Computed values

Q: What does HSE06 give for a neutral C vacancy defect (next to 1 Si and 3 Ti) in TiSiC2 (No. 186) (32-atom simulation cell)?
A: The calculated gap between filled and empty levels is 0.000 eV and the largest spin moment on one atom is 0.475 μB.

Q: What does HSE06 give for C incorporated on the N sublattice (next to 1 Al and 5 Ga) in Ga3AlN4 (No. 65) (with 25% carbon) (remark: doubtful: the step to a band edge, which was taken from another method's bands, may not hold here)?
A: The calculated gap between filled and empty levels is 0.000 eV.

Q: What does r2SCAN0 give for Zn incorporated on the Ga sublattice (site 1 of 3) in InGa3S4 (No. 156) (1-in-12 replacement)?
A: The calculated gap between filled and empty levels is 0.000 eV.

Task: estimate the GFN1-xTB (tight binding) result for a neutral Cu interstitial in Ge3Si (P3m1) (36-atom cell).
Answer: calculated gap between filled and empty levels 0.000 eV

Task: estimate the PW91 result for a neutral Te vacancy defect in PbMgSeTe (No. 160) (28-atom simulation cell).
Answer: calculated gap between filled and empty levels 0.512 eV

Task: estimate the PBE result for In incorporated on the Cd sublattice in CdZnO2 (No. 31) (with 25% indium).
Answer: calculated gap between filled and empty levels 0.000 eV

Q: What does PBE+D3 give for Si5C3 (No. 215)?
A: The calculated gap between filled and empty levels is 0.000 eV.

Q: What does PBE+D3(BJ) give for a neutral As vacancy defect (next to 1 Ga and 3 In) in InGaAsSb (No. 156) (32-atom simulation cell) (remark: doubtful: the moment doesn't fit the electron count, so bands are partly filled on this k-mesh)?
A: The calculated gap between filled and empty levels is 0.000 eV.

Task: estimate the HSE06@PBE result for a neutral F interstitial in ZnCdGaAl3O8 (R3m) (28-atom cell).
Answer: calculated gap between filled and empty levels 2.554 eV, net spin moment of the cell 1 μB and largest spin moment on one atom 0.369 μB

Task: estimate the HSE06 result for a neutral B vacancy defect in dolomite-type BaB2TiO6 (No. 148) (30-atom simulation cell).
Answer: calculated gap between filled and empty levels 1.984 eV, net spin moment of the cell 3 μB and largest spin moment on one atom 0.732 μB

Task: estimate the LDA result for a neutral Te vacancy (next to 4 Bi and 2 Sb) in Bi2Sb2STe5 (P-1) (30-atom cell).
Answer: calculated gap between filled and empty levels 0.000 eV

Task: estimate the PBEsol result for Hg incorporated on the Ga sublattice (site 1 of 4) in InGa4As5 (No. 160) (1-in-16 replacement).
Answer: calculated gap between filled and empty levels 0.000 eV

Task: estimate the PBEsol result for neutral interstitial P in In6AlPAs6 (No. 1) (28-atom simulation cell) (remark: doubtful: the moment doesn't fit the electron count, so bands are partly filled on this k-mesh).
Answer: calculated gap between filled and empty levels 0.000 eV

Task: estimate the PBEsol result for TiPb2S6 (P-3m1).
Answer: calculated gap between filled and empty levels 0.000 eV

Q: What does PBEsol give for rocksalt PbSe (No. 225)?
A: The calculated gap between filled and empty levels is 0.163 eV.

Task: estimate the revPBE+D3(BJ) result for Mg incorporated on the In sublattice (site 3 of 3) in In3GaAl2As6 (No. 156) (1-in-9 replacement).
Answer: calculated gap between filled and empty levels 0.000 eV

Q: What does PBEsol give for a neutral Ga vacancy defect (next to 3 La and 6 Mg) in Mg3La3TlGa2 (No. 143) (27-atom simulation cell)?
A: The calculated gap between filled and empty levels is 0.000 eV.

Q: What does LDA give for hexagonal MoSi2?
A: The calculated gap between filled and empty levels is 0.019 eV.

Task: estimate the PBEsol0 result for In substituting for Ge in ZrGeO4 (P4/nbm) (1 in 4).
Answer: calculated gap between filled and empty levels 0.000 eV, net spin moment of the cell 1 μB and largest spin moment on one atom 0.137 μB

Task: estimate the mBJ result for Bi substituting for Pb in Au2Pb (Fd-3m) (1 in 8).
Answer: calculated gap between filled and empty levels 0.000 eV

Q: What does RPBE give for Cd3Hg3STe5 (No. 8)?
A: The calculated gap between filled and empty levels is 0.062 eV.

Task: estimate the HSE06@PBE result for a neutral W vacancy defect (site 4 of 4) in W4S7Se (No. 8) (24-atom simulation cell).
Answer: calculated gap between filled and empty levels 0.137 eV

Task: estimate the PBE result for Ga2Al2P3Sb (R3m).
Answer: calculated gap between filled and empty levels 0.000 eV

Q: What does revPBE+D3 give for neutral interstitial Cu in In2Ga3As5 (No. 8) (30-atom simulation cell)?
A: The calculated gap between filled and empty levels is 0.000 eV.